Simulation summary

When a surface N atom (bonded to 3 H and Ga; donating 3 H bonds to N; level with the surface's top heavy atom; one of 3 alike) of GaN(0001) with three NH2 and one NH3 per four outermost Ga atoms, one on each is calculated with r²SCAN on r²SCAN+rVV10 geometries (remark: the slab has an unscreened polarization field), the net Bader charge of the nitrogen atom in the ground state is -1.38 e and the Bader atomic charge q(N) in the core-hole final state, hole charge counted is -1.36 e.

We ran DFT (r2SCAN) on ScPdZn (Cmcm) (r2SCAN structure, axes a < c < b) and found that its ⟨vF⟩ is 5.97 ×10⁵ m/s.

We ran CCSD(T)//ωB97X-D3(BJ) on the gas-phase dissociative electron attachment e⁻ + HfCpH → HfCp + H⁻ (remark: not checked against measurements; a ground state's spin is unsure; a structure keeps a stray imaginary mode; spin-contaminated) and found that its thermodynamic energy threshold E_thr at 0 K is 2.22 eV.

When low-density a-InGaZnO4 (5.53 g/cm³) with interstitial H is calculated with hybrid DFT (HSE06) (remark: a learned potential made the glass; the activation energy is too high, to judge by measurements), the standard deviation across samples of the long-range diffusion barrier starting from the lowest-energy site, charge +1 is 0.12 eV.

When the etch step (*O)2Si(OH)2 + H2O(g) + NH3(g) → (*O)Si(OH)3 + *OH + NH3(g) (H2O breaking the Si-O back bond, with NH3 as the proton's relay) on geminal-silanol-terminated α-quartz SiO2(0001) (9.7 OH nm⁻²) (computational cell spanning 1.44 nm² in the surface plane) is calculated with HSE06-D3(BJ)//r²SCAN+rVV10, the computed band gap of the thin slab before the reaction step, including surface states is 7.64 eV, the energy of the highest occupied state of the initial slab, referenced to vacuum is -9.30 eV, the E_LUMO − E_vac of the slab before reaction is -1.66 eV, the computed electronic gap of the thin product slab (surface states included, no gas-phase products present) is 7.53 eV, the vacuum-aligned highest occupied level of the product slab, free of gaseous products is -9.03 eV and the E_LUMO of the reacted slab (E_vac = 0, any gas product removed) is -1.50 eV.

When WCl4 on W(110) is calculated with RPBE//rev-vdW-DF2 (remark: the same calculation in rev-vdW-DF2 missed its lab check), the adsorption energy E_ads (negative = bound) is -3.36 eV and the formation energy relative to W(s), HCl(g) and H2(g) is -3.40 eV.

We ran rev-vdW-DF2 on O on an outer site of N in free-standing monolayer WSi2N4 (remark: not checked against measurements) and found that its formation energy when neutral (from O2 gas and N2 gas) is 0.56 eV.

We ran r²SCAN+rVV10 on a slab model of the tetragonal HfO2 (101) surface (P42/nmc, free-standing, 6 cation layers) (indexed on a 3.6 × 3.6 × 5.2 Å cell, bare, doped with 1 Y for Hf and 1 interstitial H per 45 Å² cell, dopants in the second cation layer) (remark: not checked against measurements; the doped film is only metastable) and found that its solution energy (taking up bixbyite Y2O3 and H2O and giving off monoclinic HfO2) is -0.325 eV per Y and its E_vac offset change vs. undoped film (dopant-side face − far face) is 0.53 eV.

When atomic C adsorbed on Sc/Si-terminated ScSi(010) (axes c < a < b) is calculated with rev-vdW-DF2 (remark: this method missed its lab check), the formation energy w.r.t. CH4(g) + H2(g) is 2.24 eV.

When the tetragonal (P42/nmc) phase of Hf0.5Zr0.5O2 doped with Eu on 18.8% of cation sites, with 4.69% of the O sites vacant for charge compensation (unstressed, disorder represented by a single Hf13Zr13Eu6O61 quasirandom cell) is calculated with r²SCAN+rVV10 (remark: this method missed its lab check; the tetragonal cell is distorted, and is tetragonal only on average; nearer to cubic than to tetragonal), the mean static dielectric constant at fixed strain is 30.6, the minimum principal value of the static relative permittivity tensor at fixed strain is 26.9, the middle principal static relative permittivity at fixed strain is 30.9 and the highest principal static k value at fixed strain is 33.9.

We ran DFT (r2SCAN) on a Ga atom (bonded to 4 O and 1 H; to 4 O without the defect; 1.90 Å from the defect) at an O vacancy holding one H (charge -1; as H on metal; the missing O was bonded to 2 Ga and 2 Zn; nearest metals Ga at 1.3 Å, Zn at 1.8 Å, Zn at 2.0 Å, Zn at 3.1 Å and Ga at 3.6 Å) in amorphous In-Ga-Zn oxide (In:Ga:Zn = 1:3:6) (remark: such values missed their lab check; a learned potential made the glass; metals trap two of the electrons, and in HSE06 such forms are almost never as stable as charge +1; includes a lasting rearrangement of the glass) and found that its C_Q (e²qQ/h) of ⁷¹Ga is 13.9 MHz and its asymmetry ηQ of the quadrupole coupling tensor is 0.65.

When the gas-phase reaction AlH2(CH3O) → AlH2 + CH3O is calculated with a collision-limit estimate on r²SCAN-D4//PBE0-D3(BJ) with Lindemann falloff (remark: not checked against measurements), the log10 of the upper limit to the rate constant in s⁻¹ at 300 °C in 100 Pa of N2 is -23.3.

When the ligand transfer O* + SOCl2 → O-SOCl* + Cl*, which hands Cl to a top In atom (originally bonded to 5 O) on clean (111) surface of bixbyite In2O3 (simulation cell with a 1.78 nm² cross-section parallel to the surface) is calculated with ωB97M-V//r²SCAN+rVV10 (remark: not checked against measurements; the ligand ends on another atom), the reaction energy with the separated reactants as the zero of energy is -2.81 eV and the energy of reaction at the most stable site found, referenced to the separated reactants is -3.11 eV.

We ran DFT (r2SCAN) on an O atom (bonded to 2 Ga and 1 Zn; 2.97 Å from the defect) at interstitial H (charge +1; as a hydroxyl; nearest metals In at 2.6 Å, Ga at 2.6 Å, In at 2.8 Å, In at 3.1 Å and In at 3.1 Å) in a-In–Ga–Zn–O with cation ratio In:Ga:Zn = 3:2:1 (remark: not checked against measurements; a learned potential made the glass; includes a lasting rearrangement of the glass; without the cell's charged background, about 0.2 eV higher per unit of positive charge; with the core hole its sign may differ) and found that its initial-state O 1s core-level shift (CLS) from the mean O binding energy in the defect-free film is -0.56 eV and its initial-state ΔBE(O 1s) vs. the same atom without the defect is -0.18 eV.

When the gas-phase reaction MoBr5 + SiH4 → MoHBr4 + SiH3Br is calculated with ωB97M-V//PBE0-D3(BJ) (remark: not checked against measurements), the enthalpy of reaction at 298 K is -34.5 kJ mol⁻¹, the free energy change ΔG for the reaction at 298 K, 1 bar is -40 kJ mol⁻¹, the free energy change ΔG for the reaction at 500 K, 1 bar is -44 kJ mol⁻¹ and the free energy change ΔG for the reaction at 700 K, 1 bar is -47 kJ mol⁻¹.

When Hf(NH2)I2(ad) → Hf(HI)(NH)I(ad) on HfN(100) (Hf/N-terminated) is calculated with optB88-vdW//rev-vdW-DF2 (remark: this method puts whole depositions too far uphill; the program warned about an electronic state), the ΔrE for separately adsorbed species is 2.10 eV.

We ran harmonic transition-state theory on rev-vdW-DF2 on the conversion of surface-bound Al(CH3)3Cl and RuCl3 into surface-bound Al(CH3)2Cl and Ru(CH3)Cl3 on Ru(0001) (remark: this method missed its lab check on barriers; a bond is so stretched that an adsorbate may be little more than its pieces; the barrier may be far too high, as the path may not begin at the reactant's lowest pose; the path may not begin at the reactant's pose; only an estimate, as no saddle converged) and found that its log10 of the forward rate constant in site⁻¹ s⁻¹ at 200 °C and unit coverages is -2.1, its log10 of the forward rate constant in site⁻¹ s⁻¹ at 300 °C and unit coverages is 0.8 and its log10 of the forward rate constant in site⁻¹ s⁻¹ at 400 °C and unit coverages is 2.8.

When polar Pca2₁ HfO2 containing Mg on 6.25% of cation sites together with compensating O-site vacancies on 3.12% of O sites ((111) film, +2% biaxial strain, Hf30Mg2O62 SQS cell, single domain, axis 1 = long axis, axis 3 ∥ P (fluorite reference)) is calculated with DFT (PBEsol) (remark: not checked against measurements), the piezoelectric modulus e33 is -0.75 C/m2, the piezoelectric modulus e31 is -1.14 C/m2, the piezoelectric modulus e32 is -1.12 C/m2, the piezoelectric modulus e15 is 0.02 C/m2 and the piezoelectric modulus e24 is 0.80 C/m2.

We ran DFT (r2SCAN) on a C dopant on an O site adjacent to an O vacancy in ZrHfO4 (Pc) (polar orthorhombic phase, Hf and Zr in alternate (001) planes, charge -2, on the O site with 2 Hf at 2.13 to 2.25 Å and 2 Zr at 2.13 to 2.26 Å and the O site with 2 Hf at 2.12 to 2.24 Å and 2 Zr at 2.15 to 2.26 Å, atom: O with 1 Hf at 2.10 Å and 2 Zr at 2.12 Å, 2.9 Å from the defect) and found that its net Bader charge on O in the ground state is -1.33 e and its shift in the QTAIM atomic charge of O from its value in the defect-free crystal is -0.01 e.

When an O atom (bonded to C, and to Hf of the surface) of intact adsorbed acetone on hydroxylated monoclinic HfO2(-111), with 2.3 terminal OH and 2.3 bridging OH per nm² (coverage 0.76 per nm²) is calculated with r²SCAN on r²SCAN+rVV10 geometries (remark: a bond of the surface opens), the net Bader charge of the oxygen atom in the ground state is -1.26 e, the Bader atomic charge q(O) in the core-hole final state, hole charge counted is -0.73 e and the change in adsorbate Bader electron population from the ground state to the core-hole state (overestimates electron transfer) is 0.29.

When As on In's site in zinc-blende InP (F-43m) (in its lowest form at each charge) is calculated with DFT (r2SCAN), the isotropic elastic dipole in charge state +2 with the Fermi level at the VBM (positive for lattice expansion) is -1.8 eV.

When oxygen interstitial (O_i) in a-In-Ga-Zn-O with In:Ga:Zn = 2:1:1 (site relaxing to a peroxide at q = 0, d(O–In) = 2.25, 2.34 Å on the first O and 2.23, 2.29, 2.30 Å on the second) is calculated with HSE06 (relaxed in HSE06) (remark: a learned potential made the glass; not checked against measurements, and a related check on crystals missed; one site in one model; a lower form of another sort isn't counted), the Ec − ε(1−/0) is 0.35 eV, the Ec − ε(2−/1−) is 1.14 eV, the ε(1−/0) − Ev is 1.85 eV and the ε(2−/1−) − Ev is 1.06 eV.

We ran harmonic transition-state theory on optB88-vdW//rev-vdW-DF2 on the reaction Ir(CH2CHCH2)(CO)3* + H* → Ir(CO)3* + CH3CHCH2* on the Ir(111) surface (remark: the same calculation in rev-vdW-DF2 missed its lab check on barriers; the saddle is only one stage's, and another may be higher; a lower path, on which other bonds change too, may exist; the barrier may be far too high, as the path may not begin at the reactant's lowest pose; DFT didn't follow the whole path) and found that its log10 of the backward rate constant in site⁻¹ s⁻¹ at 300 °C and unit coverages is -2.8.

When a Sn dopant on a B site in zinc-blende BP (charge state +1, free-carrier scattering neglected, defect concentration 1 × 10²⁰ cm⁻³) is calculated with r²SCAN + T-matrix and Boltzmann transport (remark: this method missed its lab check on dopants that give free carriers), the phononic thermal conductivity kph at 200 K is 196 W/m-K, the phononic thermal conductivity kph at 400 K is 109 W/m-K and the phononic thermal conductivity kph at 600 K is 81.1 W/m-K.

We ran DFT (r2SCAN) on an O atom (bonded to 3 Ga at 1.86 to 1.89 Å) in amorphous Ga-Zn oxide (Ga:Zn = 1:1) (defect-free, quenched sample 1) (remark: such values missed their lab check; a learned potential made the glass) and found that its ¹⁷O quadrupole coupling C_Q (eQV_zz/h) is 5.40 MHz and its asymmetry ηQ of the quadrupole coupling tensor is 0.41.

When Mo(allyl)(g) → Mo(g) + allyl(g) is calculated with B2GP-PLYP-D3(BJ)//ωB97X-D3(BJ) (remark: not checked against measurements), the BDE at 0 K is 2.01 eV.

We ran RPBE//rev-vdW-DF2 on the surface reaction Al(CH3CH(CH2)CH3)Br2(ads) → Al(CH3CH(CH2)CH3)Br(ads) + Br(ads) on aluminum-terminated Al3Ta(110) (remark: this method puts whole depositions too far uphill) and found that its ΔrE for separately adsorbed species is 0.16 eV.

We ran PBEsol on r²SCAN+rVV10 geometries on a rutile TiO2 supercell of 8 formula units with 1 Ti replaced by Be and another 1 Be added interstitially (lowest-energy configuration found, relaxed to zero stress, space group P1, parent rutile axes with a ≤ b) (remark: this method missed its lab check; the rutile cell is partly reconstructed) and found that its electronic dielectric constant along a is 6.40, its relative permittivity at optical frequencies for E ∥ b is 6.38 and its high-frequency dielectric constant along c is 7.19.

When the reaction SiCl2(g) + Cl* → SiCl3* (insertion in a surface bond) at a surface Si atom on Cl-terminated Si(001)-(2×1) with one subsurface Ge atom directly below the reaction site (cell cross-section 2.36 nm² parallel to the surface) is calculated with ωB97M-V//r²SCAN+rVV10 (remark: not checked against measurements), the energy of adsorption before reaction, with negative values for bound states is -0.31 eV and the reaction energy with the separated reactants as the zero of energy, to the product is -1.50 eV.

We ran PBE0-D3(BJ)//ωB97X-D3(BJ) on the gas-phase dissociative electron attachment e⁻ + B(CH2SiMe3)Cl2 → BCl2 + CH2SiMe3⁻ (remark: not checked against measurements) and found that its thermodynamic energy threshold E_thr at 0 K is 3.82 eV.

When an In atom (bonded to 5 O; 3.66 Å from the defect) at an O vacancy (charge 0; the missing O was bonded to 4 In; nearest metals In at 1.8 Å, In at 2.0 Å, In at 2.8 Å, In at 2.8 Å and In at 3.7 Å) in amorphous InZnO_x (In/Zn = 5/1) is calculated with LAK on r²SCAN geometries (remark: such values missed their lab check, which had only other elements; a learned potential made the glass; the structure isn't a minimum in HSE06; it may ionize in a larger cell; includes a lasting rearrangement of the glass), the QCC C_Q for In-115 is -147 MHz.

When the CsCl-type IrAl(110) surface with a 0.25 ML homoepitaxial adlayer of randomly occupied lattice sites (2-sample average, 101 Å² lateral cell) is calculated with DFT (r2SCAN) (remark: not checked against measurements; a wider cell would probably scatter more), the k∥-conserving fraction of electron reflection is 0.72 and the interband reflection probability of electrons is 0.15.